Computed values

compound, space group, case, method, remark, electron affinity (EA) [eV], measured
MnPdO4, C2/m, "(100) surface, ending in 2 O over MnPd, from the bulk band edges", HSE, -, 6.17, -
(001)-oriented CdHg2MgS4 surface, #121, "terminated by a half-occupied layer of Hg over 2 S, from the bulk band edges", r2SCAN+rVV10, -, 4.93, -
(10-10)-oriented Al3DyCl12 surface, #151, "terminated by 2 Cl over 2 Cl (out of DyCl2), 2 Al, 2 Cl, 2 Cl, 2 Cl and Dy2Cl6, from the bulk band edges", r2SCAN+rVV10, 4f levels left out, 3.97, -
K2PdS2, Immm, "(001) surface, ending in K over PdS2, from the bulk band edges", HSE, -, 0.78, -
(001)-oriented Gd2GeO5 surface, #14, "terminated by O (out of GdO) over Gd, Ge, a half-occupied layer of O, O, O, Gd (out of GdO), GdO, O, O, Gd, Ge, 4 O, Ge, Gd, O, O, GdO and GdO, from the bulk band edges", HSE, -, 2.75, -
(001)-oriented CoZnSr3O6 surface, #15, "terminated by O over SrZn, from the bulk band edges", r2SCAN+U, -, 2.86, -
(110)-oriented BaTeF6 surface, #43, "terminated by 2 F (out of 3 F) over a half-occupied layer of F, a half-occupied layer of Te, BaF, F, F, a half-occupied layer of F, F (out of 3 F) and 2 F, from the bulk band edges", HSE, -, 2.54, -
(110)-oriented V4SnS8 surface, #216, "terminated by S (out of VS) over a half-occupied layer of S, V (out of VS), SnV2S4, VS, 2 S, VS and SnV2S4, from the bulk band edges", r²SCAN, -, 5.22, -
(0001)-oriented CuI surface, #164, "terminated by I over Cu, from the bulk band edges", HSE, -, 2.55, CuI (F-43m): electron affinity 3 eV
monticellite (MgCaSiO4), #62, "(110) surface plane, terminated by SiO over 2 O and O, from the bulk band edges", r²SCAN, -, 1.48, -
(001)-oriented Sc2Te3 surface, #11, "terminated by Te over Sc, from the bulk band edges", r2SCAN+rVV10, -, 5.80, -
YAgW2O8, C2/m, "(110) surface, ending in O over O and YAgO2, from the bulk band edges", r²SCAN, -, 3.27, -
(20-1)-oriented Cr2MnSe4 surface, #12, "terminated by Se over Cr, Se and Mn, from the bulk band edges", r²SCAN, -, 4.69, -
(0001)-oriented CaBa2Si2O6 surface, #166, "terminated by Si over Ba, from the bulk band edges", HSE, -, 1.26, -
(011)-oriented γ-TeO2 surface, #19, "terminated by Te over 2 O, from the bulk band edges", r²SCAN, -, 2.99, -
(001)-oriented triclinic Mo2Ag2O7 surface, -, "terminated by Ag over O, from the bulk band edges", HSE, -, 3.67, -